Simulation summary

| Compound | Case | Theory | Bader charge of O (ground state) [e] | Bader charge of O (with the core hole, counting its charge) [e] |
|---|---|---|---|---|
| hydroxyl-covered monoclinic HfO₂(-111) with OH densities of 2.3 nm⁻² (terminal) and 2.3 nm⁻² (bridging) | surface O atom (bonded to H and Hf, and to Si of the adsorbate; accepting an H bond from O; level with the adsorbate-free surface's top heavy atom) beside intact adsorbed SiH3(NEt2), coverage 0.76 per nm² | r2SCAN on r2SCAN+rVV10 geometries | -1.39 | -0.90 |